First-principles data

* initially bare Al(111), then modified (added Cl: 7.3 per nm²), recoil ejection of AlCl2 from the surface, kick along the outward normal to the group AlCl2 as a whole, which has 2 Al-Cl bonds to the surface and whose Al lies 2.07 Å below the highest atom, 0.83 nm² cell at 0 K, one trajectory after a recoil of 6.847 eV: r2SCAN molecular dynamics (remark: the fragment may still share charge with the slab where its flight was stopped) potential energy change at 14.95 fs 0.62 eV, potential energy change at 29.46 fs 1.54 eV, potential energy change at 48.85 fs 2.45 eV, potential energy change at 71.98 fs 2.93 eV, potential energy change at 113.08 fs 2.12 eV
* bare tetragonal SrTiO3(001), TiO2-ended, recoil ejection of Sr from the surface, kick along the outward normal to the Sr atom, which has 12 Sr-O bonds to the surface and lies 1.85 Å below the highest atom, 1.21 nm² cell at 0 K: DFT (r2SCAN) (remark: not checked against measurements) energy to remove a neutral Sr atom to infinity without relaxation 10.95 eV
* IrO2 in P42/mnm, tetragonal, Be_O: DFT (r2SCAN) (remark: not checked against measurements) E_sol(Be) vs. bulk Be and O2 1.81 eV
* single F atom interacting with a perfect free-standing monolayer of 1H-MoS2, where it lands: HSE06-D3(BJ) on r2SCAN+rVV10 geometries total magnetic moment 1 Bohr magnetons, computed E_g at Γ (81-atom periodic sheet) 1.44 eV
* amorphous Al2O3 with 7.2 F per nm², etch step HF(g) → F (on 1 Al) + H (on 1 O), with the surface's O-Al and O-Al parted (HF splitting its H-F bond, starting over Al and O), 1.11 nm² cell: r2SCAN+rVV10 (remark: not checked against measurements; one patch of a glass that a learned potential made; the surface is metastable, as it has a lower form) adsorption energy E_ads before reaction (negative = exothermic) -1.01 eV, reaction energy ΔE_r (product relative to isolated reactants) -1.40 eV
* the aqueous cleavage of the Ta-O bond of TaO(OH)2-OTaO(OH)2 (a cluster model of Ta2O5) by HF, 4 further explicit waters, etchant at 1 mol/L, a path on which the metal first binds the new group: PBE0-D3(BJ)/SMD//B3LYP-D4 (remark: this method missed its lab check; the vibrations don't confirm a saddle; includes the metal's uptake of water; the metal may hold too few waters; forms with a further bridge, which can be much lower, were left out) relative Gibbs energy of TS3 (Ta-O scission, 25 °C, separated reactants = 0) -46.8 kJ/mol
* nitrogen substituting for oxygen together with added hydrogen near the amorphous Al2O3/amorphous InGa3Zn2O8 interface, 0.2 Å into the amorphous InGa3Zn2O8 from interface 1: DFT (r2SCAN) (remark: one site in one model; the passivant doesn't stay bonded at the defect; its depth differs with its charge; this method missed its lab check) O–H separation at charge state +6 1.005 Å, ν̃_harm(O-H), charge state +6 2902 cm^-1, anharmonic ν(O-H), q = +6 2441 cm^-1, harmonic ν̃(O–D) for defect charge +6 2112 cm^-1, anharmonic O-deuterium stretching vibrational frequency in the +6 charge state 1876 cm^-1
* Al(CH3)2 adsorbed on the CH3O-precovered Al-terminated Al3Ta(110) surface (8.6 CH3O/nm²), 1.4 nm² cell: RPBE//rev-vdW-DF2 (remark: the same calculation in rev-vdW-DF2 missed its lab check on clean surfaces; the surface itself rearranges; the layer rearranges into a higher form than its reference, and a lower one may exist; an adsorbed state may be short-lived; the layer has a lower arrangement that the search missed) E_f [reference phases: Al(s), CH4(g), H2(g)] 1.55 eV